DFT results

| compound | symmetry | method | mass per unit volume [g cm⁻³] | ΔE vs. competing phases [meV/atom] | cohesive energy per atom [eV/atom] | total density of states (TDOS) at E$_F$ [per eV per atom] |
|---|---|---|---|---|---|---|
| L10 PdZn | P4/mmm | r2SCAN | 10.25 | -69 | 3.38 | 0.20 |